Crystal & Method & Transmission coefficient κ (Eckart tunneling, highest TS, 100 °C) & Transmission coefficient κ (Eckart tunneling, highest TS, 200 °C) & Transmission coefficient κ (Eckart tunneling, highest TS, 300 °C) & Transmission coefficient κ (Eckart tunneling, highest TS, 400 °C) \\
\hline
the gas-phase silylation Ta(CH3)3Cl2 + SiH4 → Ta(SiH3)(CH3)3Cl + HCl & ωB97M-V//ωB97X-D3(BJ) & 1 & 1 & 1 & 1 \\